* BCl3 on the (0001) face of low-quartz SiO2 bearing 9.7 geminal silanol groups per nm², associative (non-dissociative) adsorption at 0.70 nm⁻²: RPA+rSE@PBEsol//r2SCAN+rVV10 (remark: not checked against measurements) adsorption energy (negative if bound) -0.60 eV
* RuO4 on the fully Si–H terminated Si(111) surface, associative (non-dissociative) adsorption at 0.87 nm⁻²: CCSD(T)-corrected RPA+rSE//r2SCAN+rVV10 (remark: not checked against measurements; at best metastable, as a reacted form is lower in r2SCAN+rVV10; a bond of the surface opens) adsorption energy (negative if bound) -2.98 eV